## Ga2AsN3 in R3, #146
PBEsol results
average volume per atom: 12.5 Å³/atom